Simulation summary

r²SCAN gives CdSr23Si8O40 (P4) a K_0 of 56 GPa.

r²SCAN predicts that BeMgSe2 (I-42d) has a K_0 of 63 GPa.

r2SCAN+D4 gives TaMoTe4 (Pmn21) a K_0 of 45 GPa.

r2SCAN+U predicts that CuBiBa2O6 (Fm-3m) has a K_0 of 128 GPa.

r²SCAN gives Cs2MgF4 (I4/mmm) a K_0 of 38 GPa.

r²SCAN gives MgLu2SiO6 (P21/c) a K_0 of 202 GPa.

r2SCAN+rVV10 gives MoW3S8 (P-6m2) a K_0 of 60 GPa.

GGA-PBEsol gives Sr3La4Ge13 (Cmcm) a K_0 of 57 GPa.

r2SCAN+rVV10 gives Ga2P2HCl (P21/m) a K_0 of 31 GPa.

r²SCAN predicts that TiMoGa6 (Cmmm) has a K_0 of 133 GPa.

r2SCAN+rVV10 gives AlGaSbAs (R3m) a K_0 of 63 GPa.

r2SCAN+rVV10 gives ZnLiI3 (P1) a K_0 of 15 GPa.

r²SCAN gives Nb3MnO6 (C2/m) a K_0 of 194 GPa.

r²SCAN gives AuAgSe (C2/m) a K_0 of 44 GPa.

r²SCAN gives RbZr4TaO2N4 (P-6m2) a K_0 of 199 GPa.

r²SCAN predicts that ZrP2 (zirconium diphosphide) (P4/nmm) has a K_0 of 132 GPa.

r²SCAN predicts that ThTe2 (thorium ditelluride) (Pnma) has a K_0 of 65 GPa.

r²SCAN predicts that pyrochlore Mn2Lu2O7 has a K_0 of 221 GPa.

r2SCAN+rVV10 gives TaGa3 (I4/mmm) a K_0 of 148 GPa.

r²SCAN predicts that MnLuP (Pnma) has a K_0 of 112 GPa.

r2SCAN+rVV10 predicts that AsTeSe (C2/m) has a K_0 of 26 GPa.

r2SCAN+U predicts that triclinic nickel(II) metavanadate has a K_0 of 108 GPa.

r²SCAN gives BaSi4O9 (P321) a K_0 of 121 GPa.

r2SCAN+rVV10 gives Ir6LaPbNaB7N7Te12 (P3) a K_0 of 56 GPa.

r²SCAN gives Mn3Lu2O6 (P-1) a K_0 of 123 GPa.

r2SCAN+rVV10 gives GaY5Te4 (P-1) a K_0 of 63 GPa.

r²SCAN gives Pt3MgNa2 (P63/mmc) a K_0 of 98 GPa.

r²SCAN gives NaCuTe (I41md) a K_0 of 41 GPa.

r2SCAN+rVV10 predicts that Zr6AlLiI12 (R-3) has a K_0 of 27 GPa.

r²SCAN gives Ni7Fe5 (C2/m) a K_0 of 199 GPa.

r²SCAN predicts that ZnNi4B4 (Immm) has a K_0 of 223 GPa.

r²SCAN predicts that Sc2SiAs (I41/amd) has a K_0 of 94 GPa.